Calculated properties

* ordered Cd$_{0.6}$Zn$_{0.4}$S$_{0.6}$Te$_{0.4}$ (space group I$\bar{4}$m2): HSE06 energy of formation -0.70 eV per atom
* Ga$_4$In$_2$SeS$_5$ (space group Cm): LDA (remark: doubtful: it includes the strain energy of another functional's geometry) energy of formation -0.66 eV per atom
* Zn$_2$AgPd$_6$ (space group Fmmm): PET-OMAD-S (machine-learned potential) energy of formation -0.29 eV per atom
* TaCa$_6$O$_8$ (space group Fm$\bar{3}$m): MACE-MPA-0 (machine-learned potential) energy of formation -3.07 eV per atom
* Ti2Ni2Ga (space group P4/mbm): HSE06 (remark: doubtful: it includes the strain energy of another functional's geometry) energy of formation -0.50 eV per atom
* In$_6$Mg$_2$Sr (space group Immm): PBEsol energy of formation -0.16 eV per atom
* ZrNaS$_2$ (space group R$\bar{3}$m): HSE06 (remark: doubtful: it includes the strain energy of another functional's geometry) energy of formation -1.65 eV per atom
* VZr$_2$Te$_6$ (space group C2/m), isolated sheet, 1L: LDA (remark: doubtful: it includes the strain energy of another functional's geometry) energy of formation -0.56 eV per atom
* HfZrSi4C6 (space group Cm): r2SCAN energy of formation -0.20 eV per atom
* NiHf$_2$GeSi (space group C2/m): SevenNet-l3i5 (machine-learned potential) energy of formation -0.83 eV per atom
* ordered BeSn$_{0.5}$Si$_{0.5}$As$_2$ (space group I$\bar{4}$): r²SCAN+SOC (remark: doubtful: it includes the strain energy of another functional's geometry) energy of formation -0.27 eV per atom
* Al$_6$Ni$_3$Ti (space group Amm2): PBEsol energy of formation -0.42 eV per atom